First-principles data

InAl2B2As5 in Cm, (010) surface, 7.5 Å film by DFT-HSE06 → EA 4.10 eV
(11$\bar{2}$0) Cu1 F6 Li1 Na1 surface in P312, d$_{slab}$ = 5.0 Å by r²SCAN+D3(BJ)-ATM → EA 7.04 eV